Task: estimate the DFT (r2SCAN) result for Si [Fd-3m] (under (001)[100] shear, all other stress components relaxed).
Answer: distance between the Si-Si neighbours that the load stretches most (at 17.5% shear strain) 2.422 Å and distance between the Si-Si neighbours that the load stretches most (at 21% shear strain) 2.430 Å